First-principles data

Sr2CuInO3S in P4/nmm, tetragonal was studied in AM05, where its conduction-band effective mass equals 0.22 m₀.
Within LDA, HfZrSi4C6 in Cm is found to have a conduction-band effective mass of 0.32 m₀.
Within r²SCAN, Cu2Ga2Se3Te in C2 is found to have a conduction-band effective mass of 0.07 m₀.
Within PBEsol, YScAg2S4 in Cmm2, orthorhombic is found to have a conduction-band effective mass of 1.16 m₀.